Calculated properties

r2SCAN run on NbHfSc2O in P4/mmm finished: reflectance (450 nm) = 53 %, reflectance (550 nm) = 56 %, reflectance (633 nm) = 57 %, reflectance (650 nm) = 57 %
r2SCAN+rVV10 run on SnSr2GeTe4 in P2/m finished: electron density of states mass = 0.35 m_e, effective density of conduction states at 300 K = 5.2e+18 per cm³, distance to the next conduction band = 0.27 eV, hole mass = 0.97 m_e, hole density of states mass = 1.0 m_e, effective density of valence states at 300 K = 2.5e+19 per cm³
r2SCAN with spin–orbit coupling run on IrRhFeW in I-4m2 finished: magnetic anisotropy constant = 2.64 MJ/m³, magnetic anisotropy energy = 0.92 meV per magnetic atom, magnetic anisotropy field = 11 T, magnetic hardness parameter = 3.12, bound on the energy product = 68 kJ/m³, spin magnetisation = 0.58 T
r2SCAN+rVV10 run on PaMn2K3Se6 in C2/m finished: energy above hull = 10 meV/atom, cohesive energy = 4.10 eV/atom, density = 4.87 g/cm³, formation energy with spin-orbit coupling = -1.380 eV/atom
r2SCAN run on Rh4Fe3Si in I4/mmm finished: bulk modulus = 220 GPa
r2SCAN+rVV10 run on Ta2AgTe4 in Pm (remark: metallic, and in good metals electrons carry most of the heat) finished: bulk over shear modulus = 2.25, longitudinal sound speed = 3.23 km/s, transverse sound speed = 1.71 km/s, mean sound speed = 1.91 km/s, Debye temperature = 192 K, minimum lattice thermal conductivity = 0.42 W/(m K)
r2SCAN run on SnRuZr in P4/nmm finished: electrons per atom (filled shells, Sn 5p) = 2.9, band centre from the Fermi level (filled shells, Sn 5p) = -2.92 eV
r2SCAN run on Rh2Sc3Y in Pmc21 (remark: metallic, and in good metals electrons carry most of the heat) finished: bulk over shear modulus = 5.79, longitudinal sound speed = 4.31 km/s, transverse sound speed = 1.61 km/s, mean sound speed = 1.83 km/s, Debye temperature = 198 K, minimum lattice thermal conductivity = 0.55 W/(m K)